First-principles data

* β-Si$_3$N$_4$(0001) (NH$_2$: 6.0 nm⁻², NH: 6.0 nm⁻²), band of the umbrella of CH3 bonded to C (one mode per cell) at the reacting site after the step N-H* + Si(nPr)(OMe)3 → N-Si(nPr)(OMe)2* + MeOH, cell area 1.5 nm²: r2SCAN+rVV10 (remark: such values missed their lab check in r2SCAN+rVV10; the product may have lower forms) ν̃_harm 1387 cm^-1
* bare iridium (111) substrate, band of the O-C stretch of CH3 bonded to O (one mode per cell) at the reacting site before the step OMe* + H* → MeOH (earlier: MeOH dissociates at a bond to H), cell area 1.0 nm²: rev-vdW-DF2 (remark: such values missed their lab check in r2SCAN+rVV10) ν̃_harm 1003 cm^-1
* hydroxylated hexagonal La2O3(0001), with 10.0 OH per nm², band of the Mo-O stretch of O bonded to three La and Mo (mixed with the symmetric La-O stretch of O bonded to three La and Mo; one mode per cell) at the reacting site after the step O-H* + MoO2Cl2 → O-MoO2Cl* + HCl, 1.2 nm² cell: rev-vdW-DF2 (remark: such values missed their lab check in r2SCAN+rVV10; one of several forms of this termination; the product may have lower forms) ν̃_harm 712 cm^-1
* Q³ α-cristobalite SiO$_2$(101) surface (4.9 SiOH nm⁻²), gain peak (mostly the Hf-H stretch of HfH bonded to two Cl and two O) in the infrared difference spectrum (after less before, reacting groups only, field normal to the surface, 20 cm-1 line width) of the step O-HfCl3* + H2 → O-HfHCl2* + HCl (earlier: HfCl4 binds at O-H and loses Cl as HCl), cell area 1.6 nm²: r2SCAN+rVV10 (remark: such values missed their lab check in r2SCAN+rVV10; the product may have lower forms) ν̃_harm 1680 cm^-1
* bare ruthenium (0001) substrate, band of the bend of CH bonded to two C and Ru (mixed with the C-C stretch of CH bonded to two C and Ru; the highest in wavenumber of 6 such; 2 modes per cell) at the reacting site before the step C5H5* + H* → CpH (earlier: CpH dissociates at a bond to H), cell area 1.0 nm²: r2SCAN+rVV10 (remark: such values missed their lab check in r2SCAN+rVV10) intensity-weighted harmonic frequency ΣI_iω_i/ΣI_i 1375 cm^-1, harmonic wavenumber with deuterium substituted for hydrogen 1260 cm^-1
* cubic yttrium oxide (space group Ia-3, #206), $\mathrm{Si_{Y}}$–$\mathrm{O_{i}}$ complex, charge +1, C1 symmetry, local vibrational mode: the 3rd highest of 5: DFT-r2SCAN (remark: its lab check passed, but had no case like this) ν$_{harm}$ 865 cm^-1, harmonic LVM frequency ω with ³⁰Si instead of ²⁸Si as the defect Si atom 855 cm^-1, ¹⁸O-labelled mode wavenumber in the harmonic approximation (label replacing the ¹⁶O of the defect) 861 cm^-1, ¹⁸O-labelled mode wavenumber in the harmonic approximation (label replacing one ¹⁶O at 1.65 Å from the Si of the defect) 850 cm^-1
* 4H-silicon carbide, $\mathrm{Sc_{Si}}$–$\mathrm{O_{i}}$ complex, 4H polytype, charge -1, Cs symmetry, local vibrational mode: the highest of 3, an asymmetric C-O-Si stretch: DFT-r2SCAN ν$_{harm}$ 1221 cm^-1, ¹⁸O-labelled mode wavenumber in the harmonic approximation (label replacing the ¹⁶O of the defect) 1182 cm^-1, wavenumber ν̃ in the harmonic approximation (C-13 rather than C-12 at a site 1.41 Å away from the defect's O) 1205 cm^-1
* hydroxylated monoclinic HfO$_2$(001) (bridging OH density 7.6 nm⁻²), band of the bend of OH bonded to three Hf (mixed with the bend of OH bonded to two Hf; the lower in wavenumber of 2 such; one mode per cell) at the reacting site before the step O-H* + O-HfCl3* → (O)2HfCl2* + HCl (earlier: HfCl4 binds at O-H and loses Cl as HCl; one surface proton had also moved), cell area 1.1 nm²: DFT-PBEsol (remark: such values missed their lab check in r2SCAN+rVV10; less sure, as it couples to atoms that were held) ν̃_harm 616 cm^-1
* indium phosphide (InP), point defect $\mathrm{Si_{In}}$, charge +1, Td symmetry, local vibrational mode: the 2nd highest of 2 found about its light atoms, 3-fold degenerate, in a phonon gap: HSE06 at r2SCAN's lattice (remark: its lab check passed, but had no case like this; further local modes may be missing) harmonic wavenumber for a supercell of 64 lattice sites with single-k-point sampling 210 cm^-1
* wurtzite GaN (space group P63mc), B on Ga's site next to interstitial N, charge -1, Cs symmetry, local vibrational mode: the 9th highest of 10, in a phonon gap: DFT-r2SCAN (remark: its lab check passed, but had no case like this) ν$_{harm}$ 417 cm^-1, harmonic wavenumber ν̃ after ¹¹B → ¹⁰B isotope substitution of the defect boron atom 418 cm^-1, localised-mode wavenumber in the harmonic approximation for ¹⁵N rather than ¹⁴N on the defect's N site 417 cm^-1, harmonic frequency ω with nitrogen-15 substituted for one nitrogen-14 atom at a distance of 1.65 Å from the defect's boron 411 cm^-1
* bare molybdenum (110) substrate, band of the antisymmetric C-H stretch of CH3 bonded to C (the highest in wavenumber of 3 such; one mode per cell) at the reacting site after the step ZnEt2 → ZnEt* + Et*, cell area 1.1 nm²: rev-vdW-DF2 (remark: such values missed their lab check in r2SCAN+rVV10; the product may have lower forms) ν̃_harm 3034 cm^-1
* bare rhodium (111) substrate, band of the Al-C stretch of CH3 bonded to Al (mixed with the rock of CH3 bonded to Al; one mode per cell) at the reacting site before the step Cl* + AlMe2* → AlMe2Cl (earlier: AlMe2Cl monomer dissociates at its bond to Cl), cell area 1.0 nm²: rev-vdW-DF2 (remark: such values missed their lab check in r2SCAN+rVV10) ν̃_harm 668 cm^-1
* H-terminated Si(100)-(2×1) (one H per dimer atom), band of the rock of CH3 bonded to C (mixed with the rock of CH2 bonded to two C; rock of CH2 bonded to C and Si; one mode per cell) at the reacting site after the step Si-H* + Si(nPr)(OMe)3 → Si-Si(nPr)(OMe)2* + MeOH, cell area 1.2 nm²: rev-vdW-DF2 (remark: the product may have lower forms) ν̃_harm 773 cm^-1
* bare Ge(100), with buckled dimers (p(2×2)), band of the skeletal bend at N bonded to two C, Ge and Hf (mixed with the Ge-N stretch of N bonded to two C, Ge and Hf; skeletal bend at Hf bonded to two Ge and three N; the 2nd highest in wavenumber of 3 such; 3 modes per cell) at the reacting site after the step Hf(NEtMe)4 → Hf(NEtMe)3* + NEtMe*, 1.3 nm² cell: r2SCAN+rVV10 (remark: the product may have lower forms) intensity-weighted harmonic frequency ΣI_iω_i/ΣI_i 472 cm^-1, harmonic wavenumber with deuterium substituted for hydrogen 426 cm^-1
* cassiterite (tin dioxide), $\mathrm{N_{O}}$–$\mathrm{Zn_{Sn}}$ complex, charge +2, C1 symmetry, local vibrational mode: the 2nd highest of 2 found about its light atoms, an asymmetric O-N-O stretch: HSE06 at r2SCAN's lattice (remark: its lab check passed, but had no case like this) ν$_{harm}$ 929 cm^-1
* zinc-blende ZnSe (space group F-43m), N on Se's site next to a vacancy of Se, charge -1, Cs symmetry, local vibrational mode: the highest of 4, mainly a stretch of Zn-N: HSE06 at r2SCAN's lattice (remark: the structure may be metastable in r2SCAN) harmonic wavenumber for a supercell of 64 lattice sites with single-k-point sampling 602 cm^-1
* hydroxylated (0001) surface of α-Al$_2$O$_3$ at a bridging OH coverage of 15.3 nm⁻², band of the Mo-O stretch of O bonded to Al and Mo (one mode per cell) at the reacting site after the step O-MoCl4* + H2O → O-MoCl3(OH)* + HCl (earlier: MoCl5 binds at O-H and loses Cl as HCl), cell area 1.4 nm²: rev-vdW-DF2 (remark: such values missed their lab check in r2SCAN+rVV10; the product may have lower forms) ν̃_harm 865 cm^-1
* zinc-blende SiGe (space group F-43m, #216), $\mathrm{B_{Ge}}$–$\mathrm{O_{i}}$ complex, an ordered alloy, charge -1, Cs symmetry, local vibrational mode: the highest of 11, shared by the defect's B and O: HSE06 at r2SCAN's lattice harmonic wavenumber for a supercell of 64 lattice sites with single-k-point sampling 1224 cm^-1
* amorphous InGaZnO4 with 6.9 OH per nm², band of the Zn-O stretch of O bonded to Ga, In and Zn (mixed with the In-O stretch of O bonded to Ga, In and Zn; skeletal bend at Ga bonded to five O; one mode per cell) at the reacting site before the step O-H* + O-ZnEt* → (O)2Zn* + C2H6 (earlier: ZnEt2 binds at O-H and loses Et as C2H6), 1.2 nm² cell: r2SCAN+rVV10 (remark: such values missed their lab check in r2SCAN+rVV10; one small patch, and a learned potential made the glass) ν̃_harm 700 cm^-1, harmonic wavenumber with deuterium substituted for hydrogen 697 cm^-1
* bare cobalt (0001) substrate, band of the C-H stretch of CH bonded to two C and Co (2 modes per cell) at the reacting site after the step aniline → NHPh* + H* (aniline dissociates at a bond to H), cell area 0.8 nm²: rev-vdW-DF2 (remark: such values missed their lab check in r2SCAN+rVV10; the product may have lower forms) intensity-weighted harmonic frequency ΣI_iω_i/ΣI_i 3067 cm^-1